{"formula": "AuAg", "sg": "C2/m", "xc": "PBEsol", "electronic density of states near the Fermi level (within about 0.4 eV) [states/eV per atom]": 0.258, "maximum zone-centre phonon frequency ω_max of the modelled cell [cm-1]": 164.7}
{"formula": "IrRu", "sg": "Pmma", "xc": "r2SCAN", "electronic density of states near the Fermi level (within about 0.4 eV) [states/eV per atom]": 0.935, "Voigt–Reuss–Hill shear modulus [GPa]": 172.0, "Young's modulus (Voigt–Reuss–Hill average) [GPa]": 445.5, "maximum zone-centre phonon frequency ω_max of the modelled cell [cm-1]": 234.9, "ΔH_mix from the P63/mmc end members Ru and Ir [meV atom⁻¹]": -94.03, "isotropic Poisson ratio (VRH)": 0.295}
{"formula": "Ba2SrZn", "sg": "Cmm2", "xc": "HSE06", "electronic density of states near the Fermi level (within about 0.4 eV) [states/eV per atom]": 1.008}
{"formula": "A15 Mo3Ge", "xc": "HSE06", "electronic density of states near the Fermi level (within about 0.4 eV) [states/eV per atom]": 0.394}